crystal; case; theory; remark; point-defect segregation energy from bulk NiAl (negative if exothermic) [eV]
diffusion of the pair of substitutional Cl and a vacancy on Ni sites along the coincidence interface of NiAl(110) with O-terminated α-quartz SiO2(0001); matched at 15:8 surface cells, rotated by 30°, SiO2 strained by 2.9% and 0.8%; r²SCAN; "this method missed its lab check; an idealized interface"; -5.92
diffusion of the pair of substitutional P and a vacancy on Ni sites along the Σ3 (112)[1-10] symmetric tilt grain boundary in CsCl-type NiAl; -; PBEsol; not checked against measurements; -1.12
diffusion of the interstitial N along the coincidence interface of NiAl(110) with Ru(0001); matched at 8:15 surface cells, rotated by 30°, Ru strained by -0.2% and -2.2%; PBEsol; "the same calculation in r2SCAN missed its lab check; an idealized interface"; -1.13